DFT results

At the DFT (PBEsol) level, Sc3CuO6 [P-1] (remark: doubtful) shows a hole mass (harmonic mean over directions) of 1.218 m_e.
According to r2SCAN meta-GGA, InGa3Al4P8 [R3m] has a hole mass (harmonic mean over directions) of 0.404 m_e, a shear modulus (Hill average) of 50.48 GPa, a Young's modulus (Hill average) of 126.6 GPa, an elastic constant C11 of 162.0 GPa and an elastic constant C12 of 51.98 GPa.
At the r2SCAN meta-GGA level, TeSO4 [Ima2] shows a hole mass (harmonic mean over directions) of 3.703 m_e.
At the DFT-LDA level, BiSbAlS4Cl [Cm] (remark: doubtful) shows a hole mass (harmonic mean over directions) of 0.734 m_e.
According to r2SCAN meta-GGA, MgZn3Se2Te2 [Cm] has a hole mass (harmonic mean over directions) of 0.304 m_e.
According to r2SCAN meta-GGA, YPdP [F-43m] has a hole mass (harmonic mean over directions) of 0.153 m_e.
At the TPSS level, ordered SnS0.4Te0.6 [Cm] (remark: doubtful: the gap is so narrow that the bands may be inverted) shows a hole mass (harmonic mean over directions) of 0.118 m_e.
At the r2SCAN meta-GGA level, KAuS2 [P4/mbm] shows a hole mass (harmonic mean over directions) of 2.178 m_e.
According to r2SCAN meta-GGA, In2TaNbO8 [P2] has a hole mass (harmonic mean over directions) of 1.996 m_e, a highest zone-centre vibration of the computed cell of 814.8 cm⁻¹ and an energy of mixing from InTaO4 and InNbO4 in the P2/c structure of -0.043 meV/atom.
At the r2SCAN meta-GGA level, CdHg2Zn3S6 [P3m1] shows a hole mass (harmonic mean over directions) of 0.351 m_e.
At the optB88-vdW level, Ba2PbF6 [Immm] shows a hole mass (harmonic mean over directions) of 3.073 m_e, a shear modulus (Hill average) of 24.50 GPa, a Young's modulus (Hill average) of 66.26 GPa, a Poisson's ratio (Hill average) of 0.352 and a longitudinal speed of sound in a polycrystal of 4.288 km/s.
At the r²SCAN+D3(BJ) level, Fr3ScF6 [I4/m] shows a hole mass (harmonic mean over directions) of 3.518 m_e.
At the r2SCAN meta-GGA level, Sn2Ge2S3Se [Cm] (remark: doubtful: it relaxed to a cell whose proportions differ from the given one's by over 8%) shows a hole mass (harmonic mean over directions) of 0.286 m_e, a shear modulus (Hill average) of 17.12 GPa, a Young's modulus (Hill average) of 43.35 GPa, a Poisson's ratio (Hill average) of 0.266 and a longitudinal speed of sound in a polycrystal of 3.358 km/s.
According to vdW-DF-cx, InCdF3 [Pm-3m] has a hole mass (harmonic mean over directions) of 1.579 m_e, a shear modulus (Hill average) of 23.35 GPa, a Young's modulus (Hill average) of 63.62 GPa, an elastic constant C11 of 139.6 GPa and an elastic constant C12 of 45.68 GPa.
According to DFT (PBEsol), CsLi2N [P1] has a hole mass (harmonic mean over directions) of 1.355 m_e.
According to TM, Cs2Na2TiTe4 [C222] has a hole mass (harmonic mean over directions) of 1.026 m_e.
According to HLE17, Ga2Al4P3As3 [P3m1] has a hole mass (harmonic mean over directions) of 0.362 m_e.
At the N12 level, BeOsGe [I4mm] shows a hole mass (harmonic mean over directions) of 0.260 m_e, a shear modulus (Hill average) of 173.5 GPa, a Young's modulus (Hill average) of 417.1 GPa, an elastic constant C11 of 437.5 GPa and an elastic constant C12 of 129.8 GPa.
At the DFT-LDA level, CsKH2Cl4 [I422] shows a hole mass (harmonic mean over directions) of 1.085 m_e, a shear modulus (Hill average) of 6.02 GPa, a Young's modulus (Hill average) of 16.41 GPa, an elastic constant C11 of 26.87 GPa and an elastic constant C12 of 22.65 GPa.
At the OFR2 level, ScInSe2O6F2 [Pm] shows a hole mass (harmonic mean over directions) of 1.901 m_e.
At the HLE17 level, Ag2AlGaS4 [I-4] (remark: doubtful) shows a hole mass (harmonic mean over directions) of 0.983 m_e.
According to BLYP, BaLuO2Cl [P4mm] has a hole mass (harmonic mean over directions) of 3.266 m_e.
At the r²SCAN+D4 level, AgAlSiTe4 [I-4] shows a hole mass (harmonic mean over directions) of 0.323 m_e.
According to rev-vdW-DF2, YHBrI [R3m] has a hole mass (harmonic mean over directions) of 0.944 m_e.
According to DFT (PBEsol), CsBiS2 [R3m] has a hole mass (harmonic mean over directions) of 1.392 m_e, a shear modulus (Hill average) of 20.83 GPa, a Young's modulus (Hill average) of 53.30 GPa, an elastic constant C11 of 65.40 GPa and an elastic constant C12 of 26.06 GPa.
According to r²SCAN+rVV10, Sn3ZrSe8 [P-3m1] has a hole mass (harmonic mean over directions) of 0.316 m_e.
At the rVV10 level, ordered Sn0.25Ge0.75Se [Cm] shows a hole mass (harmonic mean over directions) of 0.678 m_e, a shear modulus (Hill average) of 5.88 GPa, a Young's modulus (Hill average) of 15.88 GPa, a highest zone-centre vibration of the computed cell of 226.0 cm⁻¹, an energy of mixing from GeSe and SnSe in the I4/m structure of 3.697 meV/atom and a Poisson's ratio (Hill average) of 0.351.
According to DFT (PBEsol), CuIn4AlSe8 [P-42m] (remark: doubtful: the gap is so narrow that the bands may be inverted) has a hole mass (harmonic mean over directions) of 0.231 m_e.
According to DFT-LDA, CsSnH2Br [Cm] has a hole mass (harmonic mean over directions) of 0.615 m_e.
At the mBJ level, SrPbTi2O6 [Pmm2] (remark: doubtful) shows a hole mass (harmonic mean over directions) of 1.201 m_e.
According to r2SCAN meta-GGA, Rb2Cd2SSe2 [C2/m] (remark: doubtful) has a hole mass (harmonic mean over directions) of 0.764 m_e.
At the r2SCAN meta-GGA level, MnSnF6 [Fm-3m] (remark: not the ground state; doubtful) shows a hole mass (harmonic mean over directions) of 2.048 m_e.